Simulation summary

dissociation of adsorbed CH3OH to adsorbed CH2OH and H on Rh(111) with 1.3 preadsorbed acetylacetonate ligands per nm², 1.57 nm² cell, acac: acetylacetonate / harmonic transition-state theory on RPBE//rev-vdW-DF2 (remark: any barrier to entering the layer is left out) / log10 of the reaction probability per collision from the gas (300 °C, if the layer doesn't block it): -11.2
bilayer of GaSe-type GaInS2 (S-Ga-In-S from the bottom) on GaSe-type GaInS2 (S-In-Ga-S from the bottom) in AbbA CbbC stacking, registry given bottom first, anions in caps / r2SCAN+rVV10 (remark: not checked against measurements) / energy relative to AbbA BaaB stacking: 1.51 meV per unit cell / interlayer spacing between the facing atomic planes: 3.091 Å / interlayer shear mode of rigid layers: 16.4 cm-1 / interlayer breathing mode of rigid layers: 26.7 cm-1
amorphous Ga-Zn oxide (Ga:Zn = 2:1), O atom (bonded to 3 Ga; 2.88 Å from the defect) at an O vacancy holding one H (charge -1; as H on metal; the missing O was bonded to 3 Ga; nearest metals Ga at 1.6 Å, Ga at 1.7 Å, Ga at 2.2 Å, Zn at 3.3 Å and Ga at 3.5 Å) / r²SCAN (remark: such values missed their lab check; a learned potential made the glass; metals trap two of the electrons) / quadrupole coupling C_Q of ¹⁷O: 5.38 MHz / field-gradient asymmetry η: 0.72
amorphous In-Ga-Zn oxide (In:Ga:Zn = 2:3:1), In atom (bonded to 5 O; 3.94 Å from the defect) at an O vacancy (charge +2; the missing O was bonded to 2 In, 1 Ga and 1 Zn; nearest metals In at 2.3 Å, Zn at 2.3 Å, In at 2.9 Å, Ga at 2.9 Å and Ga at 3.4 Å) / LAK on r2SCAN geometries (remark: such values missed their lab check, which had only other elements; a learned potential made the glass) / quadrupole coupling C_Q of ¹¹⁵In: -217 MHz
a-InZnO (In:Zn = 1:2), Zn atom (with a share of the trapped electrons; neighbours O at 2.09, 2.10 and 2.12 Å; nearest metal Zn at 2.61 Å; 1.65 Å from the defect) at an O vacancy holding one H (charge -1; as H on metal; the missing O was bonded to 4 Zn; nearest metals Zn at 1.6 Å, Zn at 1.6 Å, Zn at 1.8 Å, Zn at 2.1 Å and Zn at 3.3 Å) / LAK ΔSCF on r2SCAN geometries (remark: not checked against measurements; a learned potential made the glass; it may ionize in a larger cell; metals trap two of the electrons, and in HSE06 such forms are almost never as stable as charge +1; without the cell's charged background, about 0.2 eV higher per unit of positive charge) / core-level Zn 2p binding-energy shift (relative to its element's mean in the defect-free film): 0.15 eV
α-quartz germanium dioxide, Mn interstitial defect (Mn_i) / HSE06 (remark: this charge state isn't settled) / distance from the Mn atom to its nearest neighbour, O (charge +4): 1.72 Å / distance from the Mn atom to its nearest neighbour, O (charge +3): 1.95 Å / distance from the Mn atom to its nearest neighbour, O (charge +2): 2.08 Å / distance from the Mn atom to its nearest neighbour, O (charge 0): 2.01 Å
diamond cubic silicon, Mn at a substitutional site (MnSi), defect charge +1, spin moment 2 μB, concentration 1·10²⁰ cm⁻³, RTA solution at T = 300 K, neglecting scattering by free electrons and holes / HSE06 (partly with r2SCAN force constants) + T-matrix and Boltzmann transport (remark: the same calculation in r2SCAN missed its lab check on dopants that give free carriers; leaves out scattering by the defect's spin or reorientation; from a small supercell, whose images affect the defect strongly) / phonon frequency (below which 50% of the heat is carried): 1.4 THz / phonon mean free path (below which 50% of the heat is carried): 1800 nm
CaMgSi2O6 (amorphous), reaction Si-O + HF → Si-F + H-O of one molecule with one Si-O bond, at one 1.6 Å bond picked for a low transition state, with the attacked Si bonded to 4 O, and the leaving O to 1 Si and 2 Ca at angles of 94° and 134° to the bond, at the transition state / r2SCAN+rVV10 (remark: a learned potential made the glass; other bonds change too; the attacked bond doesn't fully break) / distance from the attacked Si to the leaving O: 1.67 Å / distance from the attacked Si to the molecule's F: 2.42 Å / distance from the molecule's F to the transferred H: 1.79 Å / distance from the leaving O to the transferred H: 1.01 Å